Compound	Symmetry	Case	Functional	Density of electronic states g(E) within roughly 0.4 eV on either side of the Fermi level [states/eV per atom]
BaCoGa₆	P4/mmm	nickel at the cobalt position (Ni_Co), substituted fraction x = 1/4	r²SCAN+rVV10	0.437
Sr₃Cu₂Ge₃	Cmcm	-	optPBE-vdW	0.527
Ca2Pt7GaSi3	I-4m2	-	DFT-r2SCAN	0.266
HfZr₁₂Al₃	P4/mmm	-	DFT-HSE06	0.790